| formula | space group | case | functional | remark | result |
|---|---|---|---|---|---|
| HgAg4 | Immm | - | r2SCAN meta-GGA | - | volumetric mass density 11.56 g/cc; mean Hg-site bond distance (CN = 12) 2.979 Å |
| InSn$_{2}$Sb$_{3}$ | Cm, #8 | - | GGA-PBEsol | - | mean In-site bond distance (CN = 4) 2.895 Å |
| ScTiCu | P$\bar{6}$2m, #189 | - | HSE06 hybrid DFT | - | calculated E$_{g}$ 0.00 eV |
| Ag2Cu2CrTe4 | C2/m | - | PET-OMat-S (machine-learned potential) | without LO-TO splitting | highest-frequency Γ mode without LO–TO splitting 190 1/cm |
| FeMnS$_{3}$ | P2$_{1}$/m, #11 | - | GGA-PBEsol | - | mean atomic volume 14.3 Å3/atom |
| ordered CuAl$_{0.5}$Ga$_{0.5}$O$_{2}$ | R$\bar{3}$m, #166 | - | GGA-PBEsol | - | C33 538.7 GPa; C44 34.98 GPa; ν$_{VRH}$ 0.319; v$_{L}$ (polycrystal) 6.861 km s⁻¹; speed of sound (shear waves, polycrystal) 3.534 km s⁻¹; Θ$_{D}$ (elastic) 539.8 K |
| ScTiCu$_{4}$Ga$_{2}$ | P4/mmm, #123 | - | r2SCAN meta-GGA | - | calculated E$_{g}$ 0.00 eV |
| La$_{4}$Ti$_{3}$O$_{12}$ | R$\bar{3}$, #148 | - | MACE-MPA-0 (machine-learned potential) | - | heat of formation -3.50 eV/atom |
| Tl2MnSiTe4 | I-42m | - | TPSSh | - | net magnetization 0.00 Bohr magnetons per atom |
| Ti$_{2}$CdI$_{4}$ | C2/m, #12 | - | GGA-PBEsol | - | softest optical mode frequency at q = 0 (negative if unstable) 19.69 1/cm |
| Zr$_{3}$Ti$_{3}$GaBi$_{2}$ | P$\bar{6}$2m, #189 | +2.4% isotropic strain within the (0001) plane | MACE-MPA-0 (machine-learned potential) | - | mean atomic volume 21.3 Å3/atom |
| HgP2 | R3m | - | r2SCAN+rVV10 | - | heat of formation 0.04 eV/atom |
| ordered Ga$_{0.8}$Al$_{0.2}$P$_{0.6}$Sb$_{0.4}$ | Imm2, #44 | - | r2SCAN meta-GGA | - | calculated E$_{g}$ 0.77 eV |
| shcherbinaite (vanadia) | - | under +0.75% shear between [010] and [001] | r2SCAN meta-GGA | - | E(ε) − E(0) 0.092 meV atom⁻¹; shear stress σ$_{s}$ 0.299 GPa |
| Cu$_{4}$Al$_{2}$InBS$_{8}$ | C2, #5 | +0.5% isotropic strain within the (001) plane | LDA+U | - | calculated direct gap E$_{g}$,dir 1.882 eV |
| Sc$_{4}$RhCu$_{2}$Ga | R$\bar{3}$m, #166 | - | PBEsol+DMFT | - | long-time d-shell moment in the paramagnet (maximum over sites) 0.043 Bohr magnetons; max. instantaneous d moment 1.181 Bohr magnetons; quasiparticle mass enhancement 1.005 |
| ordered AlP$_{0.2}$Sb$_{0.8}$ | R3m, #160 | +1.5% isotropic strain within the (0001) plane | DFT-LDA | doubtful: the gap is so narrow that the bands may be inverted | CBM effective mass 0.12 mₑ |
| HfZrSeO$_{5}$ | Pm, #6 | [010] axis strained uniaxially by -1.5% | HSE06+D3 | - | calculated direct gap E$_{g}$,dir 1.788 eV; E(ε) − E(0) 2.928 meV atom⁻¹; uniaxial stress (+ tensile, − compressive) -4.604 GPa |
| Ag$_{2}$YGaGeO$_{6}$ | C2, #5 | - | MACE-MPA-0 (machine-learned potential) | - | heat of formation -1.77 eV/atom |
| Zn2GeTiP4 | I-4, #82 | - | SevenNet-0 (machine-learned potential) | - | bulk modulus B 63 GPa |
| CdSnSTe | Cm, #8 | - | BLYP | doubtful: it includes the strain energy of another functional's geometry | heat of formation -0.27 eV/atom |
| K$_{2}$CdSiS$_{4}$ | I$\bar{4}$2m, #121 | cell parameters taken from Ag$_{2}$CdSiS$_{4}$ | r2SCAN meta-GGA | - | calculated E$_{g}$ 2.32 eV |
| Al$_{2}$CuAgO$_{4}$ | P$\bar{6}$m2, #187 | - | WC | doubtful | harmonic mean of the directional hole effective masses 6.980 mₑ |
| MoPtSe$_{2}$Te$_{2}$ | Cm, #8 | - | mBEEF | doubtful: it includes the strain energy of another functional's geometry | heat of formation -0.22 eV/atom |